| Crystal | Case | Theory | Remark | Result |
|---|---|---|---|---|
| isolated neutral V–Os atom pair | lowest electronic state found, relative to the separate atoms | scalar-relativistic PBE0 | not checked against measurements | interatomic potential at 0.7 Å 674.3 eV; interatomic potential at 0.8 Å 378.6 eV; interatomic potential at 0.9 Å 217.0 eV |
| isolated neutral Br–Zr atom pair | lowest electronic state found, relative to the separate atoms | scalar-relativistic ωB97M-V | not checked against measurements | interatomic potential at 1.3 Å 54.29 eV; interatomic potential at 1.4 Å 35.46 eV; interatomic potential at 1.5 Å 22.38 eV; interatomic potential at 1.6 Å 13.45 eV; interatomic potential at 1.8 Å 3.112 eV; interatomic potential at 2 Å -1.604 eV |
| isolated neutral As–Tl atom pair | lowest electronic state found, relative to the separate atoms | scalar-relativistic CCSD(T) | not checked against measurements; lacks spin-orbit coupling, which matters here | interatomic potential at 1.1 Å 139.7 eV; interatomic potential at 1.2 Å 88.16 eV; interatomic potential at 1.3 Å 56.13 eV; interatomic potential at 1.4 Å 35.86 eV; interatomic potential at 1.5 Å 22.81 eV; interatomic potential at 1.6 Å 14.32 eV |
| isolated neutral Ru–Xe atom pair | lowest electronic state found, relative to the separate atoms | scalar-relativistic PBE0 | not checked against measurements | interatomic potential at 0.8 Å 662.7 eV; interatomic potential at 0.9 Å 421.0 eV; interatomic potential at 1 Å 273.9 eV; interatomic potential at 1.1 Å 178.6 eV; interatomic potential at 1.2 Å 117.4 eV; interatomic potential at 1.3 Å 77.53 eV |
| isolated neutral Mo–Ag atom pair | lowest electronic state found, relative to the separate atoms | scalar-relativistic ωB97M-V | not checked against measurements | interatomic potential at 0.7 Å 961.0 eV; interatomic potential at 0.8 Å 561.0 eV; interatomic potential at 0.9 Å 334.2 eV; interatomic potential at 1 Å 205.6 eV; interatomic potential at 1.1 Å 130.0 eV; interatomic potential at 1.2 Å 83.69 eV |
| isolated neutral Zn–Cs atom pair | lowest electronic state found, relative to the separate atoms | scalar-relativistic r2SCAN | not checked against measurements | interatomic potential at 0.7 Å 773.3 eV; interatomic potential at 0.8 Å 467.0 eV; interatomic potential at 0.9 Å 284.3 eV; interatomic potential at 1 Å 177.6 eV; interatomic potential at 1.1 Å 114.8 eV; interatomic potential at 1.2 Å 76.50 eV |
| isolated neutral He–Ar atom pair | lowest electronic state found, relative to the separate atoms | scalar-relativistic ωB97M-V | the same calculation in r2SCAN missed its lab check on noble gases' repulsion below 80 eV | interatomic potential at 0.25 Å 622.8 eV; interatomic potential at 0.3 Å 440.0 eV; interatomic potential at 0.35 Å 317.3 eV; interatomic potential at 0.4 Å 231.9 eV; interatomic potential at 0.45 Å 171.8 eV; interatomic potential at 0.5 Å 129.1 eV |
| isolated neutral Na–Ru atom pair | lowest electronic state found, relative to the separate atoms | scalar-relativistic PBE0 | not checked against measurements | interatomic potential at 1.1 Å 53.43 eV; interatomic potential at 1.2 Å 34.69 eV; interatomic potential at 1.3 Å 22.18 eV; interatomic potential at 1.4 Å 14.36 eV; interatomic potential at 1.5 Å 9.524 eV; interatomic potential at 1.6 Å 6.508 eV |
| isolated neutral Sc–Tc atom pair | lowest electronic state found, relative to the separate atoms | scalar-relativistic LDA | not checked against measurements | interatomic potential at 0.6 Å 881.3 eV; interatomic potential at 0.7 Å 515.9 eV; interatomic potential at 0.8 Å 294.7 eV; interatomic potential at 0.9 Å 169.7 eV; interatomic potential at 1 Å 99.06 eV; interatomic potential at 1.1 Å 57.52 eV |
| isolated neutral Ti–Pb atom pair | lowest electronic state found, relative to the separate atoms | scalar-relativistic ωB97M-V | not checked against measurements; lacks spin-orbit coupling, which matters here | interatomic potential at 1.6 Å 17.80 eV; interatomic potential at 1.8 Å 7.691 eV; interatomic potential at 2 Å 3.010 eV; interatomic potential at 2.2 Å 0.529 eV; interatomic potential at 2.4 Å -0.739 eV |
| isolated neutral Ar–Ba atom pair | lowest electronic state found, relative to the separate atoms | scalar-relativistic LDA | not checked against measurements | interatomic potential at 0.6 Å 988.1 eV; interatomic potential at 0.7 Å 599.4 eV; interatomic potential at 0.8 Å 389.8 eV; interatomic potential at 0.9 Å 264.4 eV; interatomic potential at 1 Å 184.0 eV; interatomic potential at 1.1 Å 128.4 eV |
| isolated neutral Rh–Ba atom pair | lowest electronic state found, relative to the separate atoms | scalar-relativistic CCSD(T) | not checked against measurements | interatomic potential at 1.3 Å 63.24 eV; interatomic potential at 1.4 Å 38.07 eV; interatomic potential at 1.5 Å 22.08 eV; interatomic potential at 1.6 Å 11.89 eV; interatomic potential at 1.8 Å 1.467 eV |